Computed values

cubic TiNi5 in F-43m / optB88-vdW / volume 11.7 Å3/atom
SrMgAl4 in P6/mmm / PET-MAD-S 1.6 (machine-learned potential) / volume 22.4 Å3/atom
orthorhombic Sn3PbSe2Te2 in Fmm2 / SCAN+rVV10 / volume 30.7 Å3/atom
Y2Pt2In3 in C2/m / DFT-PBEsol / volume 21.6 Å3/atom
rhombohedral LaNiCuGa in R3m / DFT-PBEsol / volume 18.3 Å3/atom
Ta5Au in Cmmm / DFT-PBEsol / volume 17.4 Å3/atom
orthorhombic V5PtC2 in Immm / DFT-PBEsol / volume 11.2 Å3/atom
monoclinic Sn2PtS6 in C2/m / rVV10 / volume 22.1 Å3/atom
triclinic Pt4SnGe3Se4 in P1 / PET-OMat-S (machine-learned potential) / volume 19.6 Å3/atom
hexagonal Zr4C2PSe in P-6m2 / DFT-HSE06 / volume 15.9 Å3/atom
HgMg2SeSTe in Cm / DFT-PBEsol / volume 27.7 Å3/atom
trigonal Li2BaSrBi2 in P-3m1 / PET-OMat-S (machine-learned potential) / volume 31.9 Å3/atom